Computed values

* low-density amorphous InGaZnO4 (5.24 g/cm³), O atom (neighbours Ga at 1.78 Å (which has 4 O), Zn at 1.97 Å (4 O), Zn at 1.97 Å (3 O); 2.96 Å from the defect) at an O vacancy holding two H (charge 0; as two H on metals; the missing O was bonded to 2 Ga and 1 Zn; nearest metals Zn at 1.7 Å, Ga at 2.0 Å, Ga at 2.7 Å, Zn at 2.8 Å and Zn at 3.5 Å): LAK on r2SCAN geometries (remark: such values missed their lab check; a learned potential made the glass; includes a lasting rearrangement of the glass; the sign means little, as η is near 1) ¹⁷O quadrupolar coupling constant C_Q 4.33 MHz, quadrupolar asymmetry parameter ηQ 0.93
* amorphous In-Ga-Zn oxide (In:Ga:Zn = 5:1:6), O atom (bonded to 3 In and 1 Zn at 2.06 to 2.24 Å), defect-free, quenched sample 4: r2SCAN with semicore states (remark: such values missed their lab check; a learned potential made the glass) ¹⁷O quadrupolar coupling constant C_Q 2.30 MHz